RPBE//rev-vdW-DF2 run on the reaction Ir(hfac)(CO)2* → Ir(CO)2* + hfac* on Ir(111) precovered with 5.6 NH per nm², 1.61 nm² cell, hfac: hexafluoroacetylacetonate (remark: the layer has a lower arrangement that the search missed; the barrier may be too high, as the path starts above the reactants' lowest state; counts from the reactant's rearranged layer; the top may be too high, as its layer is in a higher form than the reactant's; the search may have missed a lower arrangement of the layer; the clean surface's value is doubtful) finished: energy of the transition state less that on the clean surface, both relative to the gas = 1.22 eV
r2SCAN run on B-niobia (C2/c), Sr_Nb defect finished: Bader charge of the Sr atom (defect charge +3) = 1.69 e, Bader charge of the Sr atom (defect charge +1) = 1.67 e, Bader charge of the Sr atom (defect charge 0) = 1.66 e, Bader charge of the Sr atom (defect charge -1) = 1.65 e, Bader charge of the Sr atom (defect charge -3) = 1.62 e
LAK on r2SCAN geometries run on In-Ga-O in the amorphous phase (In:Ga at. ratio 1:5), Ga atom (bonded to 4 O; 2.85 Å from the defect) at interstitial H (charge +1; as a hydroxyl; nearest metals Ga at 2.3 Å, Ga at 2.6 Å, Ga at 2.8 Å, Ga at 2.8 Å and Ga at 2.8 Å) (remark: such values missed their lab check; a learned potential made the glass) finished: quadrupole coupling C_Q of ⁷¹Ga = -12.0 MHz
HISS run on near-interface Ga dangling bond with three N back-bonds at SiO2 on both polar faces of Al0.25Ga0.75N, 0.6 Å into the Al0.25Ga0.75N from interface 1, the metal face, (0001), of Al0.25Ga0.75N against SiO2, total charge 0, reaction: among the atoms of Ga-Cl + H2O, a step that breaks Al-Cl and forms Al-O (remark: one path at one site in one model; a more direct path may be much lower; not checked against measurements) finished: energy of the transition state relative to the neutral passivated site alone and H2O in the gas = 0.39 eV
HSE06 ΔSCF on r2SCAN+rVV10 geometries run on silanol-terminated SiO2 (α-cristobalite, (101) face) with 4.9 single ≡Si–OH sites per nm², Y atom (in C12H14Y; bonded to 10 C, and to 2 O of the surface) of the adsorbed product of the step O-H* + Y(MeCp)3 → O-Y(MeCp)2* + MeCpH, adsorbed at a surface density of 0.61 × 10¹⁴ per cm² (remark: not checked against measurements; the product may have lower forms; less sure for a transition metal in a compound) finished: core-level Y 3d5/2 binding-energy shift (relative to Y bonded to 15 C in gaseous Y(MeCp)3) = -0.10 eV
r2SCAN run on metallic rhodium (Fm-3m), F-O complex (off-center substitutional F at the Rh site, interstitial O), 3.93 Å pair in a 108-site cell, first shells of 1 Rh for F and 4 Rh for O, 1 host atom common to both (remark: not checked against measurements; may include binding to the vacancy beside F; the interaction reaches far, so further shells and periodic images may matter) finished: binding energy (positive if they attract) = 0.404 eV
r2SCAN on r2SCAN+rVV10 geometries run on fully OH-functionalized Si(111), one OH per top-layer atom, Cl atom (no bond to the surface; accepting 3 H bonds from O) of reacted ZrCl4 (split into Cl3Zr (on O) and Cl (with no bond to the surface)), adsorbed at a surface density of 0.87 × 10¹⁴ per cm² (remark: an idealized termination; other products may be lower) finished: Bader charge of Cl (ground state) = -0.69 e, Bader charge of Cl (with the core hole, counting its charge) = 0.06 e, adsorbate's gain of Bader electrons with the core hole (which overstates the charge transfer) = 0.21
r2SCAN+rVV10 run on (-111) surface of monoclinic HfO2, hydroxylated with 2.3 terminal and 2.3 bridging OH per nm², reaction O-H* + Si3H8 → O-SiH2(SiH3)* + SiH4 (first ligand exchange), lateral cell size 1.31 nm² finished: calculated gap of the thin slab with its surface states (before the step) = 4.84 eV, calculated gap of the thin slab with its surface states (at the transition state) = 2.90 eV
harmonic transition-state theory on r2SCAN+rVV10//rev-vdW-DF2 run on the reaction SiFI2* → SiFI* + I* on Mo/Si-terminated tetragonal MoSi2(110) (remark: the same calculation in rev-vdW-DF2 missed its lab check on barriers) finished: log10 of the forward rate constant in s⁻¹ (200 °C) = 10.6, log10 of the forward rate constant in s⁻¹ (300 °C) = 10.9, log10 of the forward rate constant in s⁻¹ (400 °C) = 11.2, log10 of the backward rate constant in s⁻¹ (300 °C, per site at unit coverages) = 12.6
PBE0-D3(BJ)/SMD//B3LYP-D4 run on the aqueous oxidation of the Si-Si bond of Si(OH)3-Si(SiH3)2GeH3 (a cluster model of SiGe) by peracetic acid, 3 further explicit waters, etchant at 1 mol/L, multistep oxidation (remark: this method missed its lab check; in ωB97M-V/SMD it lies below a neighboring minimum, so is no barrier from that side) finished: Gibbs energy of the second transition state relative to the separated reactants (H transfer, 25 °C) = 45.7 kJ/mol
r2SCAN run on In-Zn-O in the amorphous phase (In:Zn at. ratio 5:1), O atom (bonded to 3 In at 2.07 to 2.08 Å), defect-free, melt-quenched sample 6 (remark: such values missed their lab check; a learned potential made the glass) finished: quadrupole coupling C_Q of ¹⁷O = 5.61 MHz, field-gradient asymmetry η = 0.27
PBEsol run on magnesium difluoride (P42/mnm), rutile-type, tension parallel to [110] (other stress components fully relaxed) finished: true tensile stress (at 1% tensile strain) = 1.81 GPa, true tensile stress (at 2.5% tensile strain) = 4.30 GPa, true tensile stress (at 5% tensile strain) = 7.83 GPa, true tensile stress (at 7.5% tensile strain) = 10.5 GPa
r2SCAN run on tantalum diboride (P6/mmm), vacancy-mediated migration of W, replacing tantalum, with a tantalum-site vacancy as its partner (remark: this method missed its lab check; the ideal crystal is unstable in this method) finished: activation energy of diffusion at a fixed vacancy concentration = 5.57 eV
r2SCAN run on tetragonal tin(II) oxide, v_O-N_O, net charge +1 e (remark: such values missed their lab check) finished: initial-state O 1s binding-energy shift from the perfect crystal (one atom 4.9 Å from the defect's centre, the lower in value of 2 sorts there) = 0.06 eV, initial-state O 1s binding-energy shift from the perfect crystal (one atom 4.9 Å from the defect's centre, the higher in value of 2 sorts there) = 0.43 eV
PBEsol ΔSCF on HSE06 geometries run on GeO2 film on the Ge(001) substrate, O atom (bonded to 1 Ge at 1.65 Å; 0.0 Å from the defect's centre; 5.1 Å into the amorphous GeO2 from the interface) at an O dangling bond (backed by one Ge) (charge -1; 5.1 Å into the amorphous GeO2 from the interface) in a stack (remark: atoms' shifts narrowly missed their lab check; one small model of the interface) finished: core-level O 1s binding-energy shift (relative to the mean line inside the amorphous GeO2 without the defect) = -3.70 eV, initial-state part of the O 1s shift (relative to the mean line inside the amorphous GeO2 without the defect) = -3.27 eV, final-state (screening) part of the O 1s shift (relative to the mean line inside the amorphous GeO2 without the defect) = -0.43 eV
DD-PBE0 on HSE06 geometries run on ordered Hf0.5Zr0.5O2 (Pc), Sc_Hf defect, polar orthorhombic phase, Hf and Zr in alternate (001) planes, charge +1, spin 1, about C1 symmetry, nucleus: Sc with 7 O at 2.08 to 2.25 Å, part of the defect, 2.15 Å from the atom with the most spin (remark: a lower, rearranged state exists) finished: net spin on the atom (in its Voronoi cell) = -0.019 electrons
PBEsol on r2SCAN geometries run on V on Ir's site in amorphous Ir45Ta55, mean over sites (remark: not checked against measurements; a learned potential made the glass; only 2 sites gave a value) finished: substitution energy (against bulk V and bulk Ir) = 0.71 eV
PBEsol run on columbium (Im-3m), substitutional Y on the Nb site at the 1/2⟨111⟩ screw dislocation, slip vector 1/2⟨111⟩, line sense along ⟨111⟩, one defect per 8.5 Å of dislocation length finished: distance from Y to its nearest atom (in the bulk) = 2.94 Å, Löwdin charge of Y (in the bulk) = -0.27 e
r2SCAN+rVV10 run on clean Mo(110), band of the antisymmetric W-F stretch of F bonded to Mo and W (2 modes per cell) at the reacting site before the step WF5* → WF4* + F* (earlier: WF6 dissociates at its bond to F), A_cell = 1.1 nm² finished: mean length of the stretching bonds = 1.976 Å, Cartesian force constant between the bond's two atoms (along the bond) = 12.9 eV/Å²
r2SCAN+rVV10 run on initially bare tetragonal SrTiO3(001), SrO-ended, after replacing 2.5 O per nm² by 2 Br each, 1.21 nm² cell (remark: a rebuilt layer, which a real surface needn't reach) finished: mean Bader charge before the modification (surface Ti bonded to 1 Br of the added atoms) = 2.32 e, mean Bader charge after the modification (surface Ti bonded to 1 Br of the added atoms) = 2.27 e, mean length of the intact back bonds to O before the modification (surface Ti bonded to 1 Br of the added atoms) = 1.957 Å, mean length of the intact back bonds to O after the modification (surface Ti bonded to 1 Br of the added atoms) = 1.911 Å
r2SCAN molecular dynamics run on clean amorphous InGaZnO4 surface, one impact of a neutral 35 eV Ar atom, incidence along the surface normal, impact parameter 0.86 Å with respect to O at 2.0 Å depth and 1.02 Å with respect to Zn at 2.0 Å depth, surface temperature 0 K, depth counted downward from the top host atom (remark: one trajectory, not a mean; a learned potential made the glass) finished: kinetic energy of the slab (at 34.2 fs) = 18.42 eV, kinetic energy of the slab (at 54.8 fs) = 21.13 eV, kinetic energy of the slab (at 112 fs) = 12.75 eV, kinetic energy of the slab (at 144.1 fs) = 13.20 eV, kinetic energy of the slab (at 174.1 fs) = 13.27 eV, kinetic energy of the slab (at 232.9 fs) = 13.53 eV
PBEsol on rescaled r2SCAN geometries run on zirconium(III) nitride (Fm-3m), free-standing (110) nanofilm (thickness 1.78 nm), 11-monolayer film, J ∥ [1-10], 300 K (remark: not checked against measurements) finished: ballistic conductance per width = 20.4 G₀/nm, ballistic conductance per cross-sectional area = 0.893 ×10¹⁵ S/m², ratio to the bulk's ballistic conductance per area = 0.780, ratio to the bulk's conductivity (at the same constant relaxation time) = 0.495, share of the ballistic conductance in the majority spin channel = 51 %
r2SCAN run on h-BN (P63/mmc), C on B's site next to a vacancy of N, at the measured lattice, charge -2 finished: Bader charge of N (one atom 1.4 Å from the defect's centre) = -2.18 e, Bader charge of N (one atom 1.9 Å from the defect's centre) = -1.78 e, Bader charge of B (one atom 2.0 Å from the defect's centre, the lower in value of 2 sorts there) = 2.04 e, Bader charge of B (one atom 2.0 Å from the defect's centre, the higher in value of 2 sorts there) = 2.22 e, Bader charge of B (one atom 2.2 Å from the defect's centre) = 2.22 e, Bader charge of N (one atom 2.4 Å from the defect's centre) = -2.23 e
r2SCAN run on In-Ga-O in the amorphous phase (In:Ga at. ratio 1:2), Ga atom (bonded to 4 O; 2.62 Å from the defect) at an O vacancy holding two H (charge 0; as two H on metals; the missing O was bonded to 3 Ga; nearest metals Ga at 1.9 Å, Ga at 2.3 Å, Ga at 2.7 Å, Ga at 3.0 Å and Ga at 3.3 Å) (remark: such values missed their lab check; a learned potential made the glass; includes a lasting rearrangement of the glass; the sign means little, as η is near 1) finished: quadrupole coupling C_Q of ⁷¹Ga = -18.8 MHz, field-gradient asymmetry η = 0.94
transition-state theory on HSE06-D3(BJ)//r2SCAN+rVV10 with a ωB97M-V cluster correction run on Cl-terminated Si0.5Ge0.5(100)-(2×1) surface with one Cl per dimer atom, etch step (*Si)SiCl3 + Cl(g) → *Si• + SiCl4(g) (Cl• breaking the last Si-Si back bond; once the site has reacted with 2 Cl2), initial bond lengths of one Si at the site: Si–Cl 2.05, 2.06 and 2.06 Å, Si–Si 2.46 Å, 1.22 nm² surface cell (remark: r2SCAN+rVV10 missed its lab check on barriers; includes the strain of a crowded layer; one random arrangement of the alloy; semilocal DFT tends to lower or remove radicals' barriers) finished: log10 of the rate constant of crossing the barrier in s⁻¹ (from the adsorbed state, 25 °C) = 1.2, log10 of the rate constant of crossing the barrier in s⁻¹ (from the adsorbed state, 250 °C) = 6.0, log10 of the rate constant of crossing the barrier in s⁻¹ (from the adsorbed state, 600 °C) = 8.5
r2SCAN on HSE06 geometries run on cubic diamond (carbon), S_C defect, charge -1, spin 1/2, about C2v symmetry, nucleus: C with 3 C at 1.44 to 1.54 Å and 1 S at 1.71 Å, 1.71 Å from the atom with the most spin, mean of 2 alike (remark: probably depends on the cell's size) finished: net spin on the atom (in its Voronoi cell) = 0.024 electrons
DD-RSH-CAM run on quartz-type germanium oxide, Au_Ge defect finished: distance from the Au atom to its nearest neighbour, O (charge -3) = 1.97 Å, displacement of the Au atom from the lattice site (charge -3) = 1.23 Å
ωB97M-V/SMD//B3LYP-D4 with 12 explicit outer waters plus a DLPNO-CCSD(T) correction found without them run on the aqueous equilibrium [Ti(OH)4(H2O)2] + NH3 ⇌ [Ti(NH3)(OH)4(H2O)] + H2O (remark: not checked against measurements, and ωB97M-V/SMD's mean absolute error on binding constants is 2.5 log units; a structure keeps a stray imaginary mode) finished: log10 of the equilibrium constant at 25 °C = 5.1
HISS run on interstitial O atom close to the interface of a-Al2O3 with bixbyite-type In2O3(001), 0.0 Å into the amorphous Al2O3 from interface 2, bonded to 2 Al + 1 O at charge +2, bonded to 4 In at charge -2 (remark: one site in one model; not converged with the cell's size; the same calculation in HSE06 missed its lab check) finished: transition level above valence band of bixbyite In2O3 (+2/0) = 1.77 eV
rev-vdW-DF2 run on CH adlayer/Al-terminated D0₂₃-ZrAl3(110), lateral cell area: 1.47 nm² (remark: the surface itself rearranges; at best metastable in rev-vdW-DF2) finished: work function (12.2 per nm²) = 4.42 eV, mean Bader charge per adsorbate (12.2 per nm²) = -2.05 e
HSE06 run on A-lanthanum(III) oxide, v_O-Al_La, charge -1, spin 1/2, on the O site with 4 La at a mean 2.39 Å, about Cs symmetry, nucleus: La with 7 O at 2.33 to 2.73 Å, 3.85 Å from the atom with the most spin, mean of 2 alike finished: net spin on the atom (in its Voronoi cell) = 0.005 electrons, net d spin on the atom (in its PAW sphere) = 0.003 electrons, net f spin on the atom (in its PAW sphere) = 0.002 electrons
HSE06 run on interstitial H near the Ge(001)/Al2O3 interface, 7.0 Å inside the Ge at interface 2, the lower (001) face against Al2O3, bonds to 2 Ge in the +1 charge state and to 1 Ge in the -1 charge state (remark: one site in one model; this method missed its lab check) finished: effective correlation energy U (charge 0) = -0.47 eV